First-principles data

With LAK on r²SCAN geometries, we obtain for an In atom (neighbours O at 2.14, 2.14, 2.15, 2.15 and 2.19 Å; nearest metal Ga at 3.02 Å; 7.16 Å from the defect) at an O vacancy holding one H (charge 0; as H on metal; the missing O was bonded to 1 In and 2 Ga; nearest metals Ga at 1.8 Å, In at 2.1 Å, Ga at 2.8 Å, In at 3.5 Å and Ga at 3.7 Å) in a-In-Ga-O (cation ratio In:Ga = 1:1) (remark: a learned potential made the glass; it may ionize in a larger cell; this form is never the stable one in HSE06) a net s spin on the atom (in its PAW sphere) of 0.003 electrons, a net p spin on the atom (in its PAW sphere) of 0.001 electrons and a net d spin on the atom (in its PAW sphere) of 0.000 electrons.